{"formula": "ordered BaSr₀.₅Ca₀.₅Sb", "sg": "P4̄m2, No. 115", "xc": "r2SCAN-L", "formation energy [eV/atom]": -0.93}
{"formula": "Al₂Y₂Se", "sg": "R3̄m, No. 166", "xc": "DFT-PBEsol", "formation energy [eV/atom]": -1.01}
{"formula": "AlHf₂C MAX phase", "xc": "DFT (r2SCAN)", "formation energy [eV/atom]": -0.80}
{"formula": "IrTeBr", "sg": "P3m1, No. 156", "xc": "RPA@r2SCAN", "formation energy [eV/atom]": -0.34}
{"formula": "Al₂GaB₂N₅", "sg": "Cm, No. 8", "xc": "r2SCAN+D3(BJ)", "remark": "doubtful: it includes the strain energy of another functional's geometry", "formation energy [eV/atom]": -1.08}
{"formula": "SnZnCu₂Se₂Te₂", "sg": "Fmm2, No. 42", "xc": "hybrid DFT (HSE06)", "formation energy [eV/atom]": -0.42}
{"formula": "BaRbAs", "sg": "P6₃/mmc, No. 194", "xc": "DFT (LDA)", "remark": "doubtful: it includes the strain energy of another functional's geometry", "formation energy [eV/atom]": -0.93}
{"formula": "Ga5AlN6", "sg": "P3m1", "xc": "DFT (LDA)", "formation energy [eV/atom]": -0.96}